compound & case & functional & remark & work function [eV] \\
\hline
HfBiCl & sheet, +2% biaxial strain in its plane & PW91 & doubtful & 3.88 \\